Calculated properties

With PBEsol on rescaled r2SCAN geometries, we obtain for P trapped at a vacancy of N in ZrN (space group Fm-3m) (P next to 6 Zr) (remark: not checked against measurements) a ZPE-uncorrected E_bind(P_i–vacancy) with attraction taken as positive of 5.75 eV and a P–vacancy binding energy (relative to interstitial P, positive for attraction, with r2SCAN ZPE correction) of 5.75 eV.